{"compound": "BaMgOS", "space_group": "P63mc", "method": "r2SCAN+D3(BJ)-ATM", "lowest optical phonon frequency at Γ (imaginary shown as negative) [cm-1]": 53.78, "ε∞ (isotropic average)": 3.788, "mean long-wavelength refractive index": 1.946, "ne − no": -0.083}